Computed values

Calculations on monoclinic YHSeS (space group Pm, #6) with HSE06+D3 yield a mean nearest-neighbour distance of Se of 2.112 Å and a mean nearest-neighbour distance of S of 2.050 Å.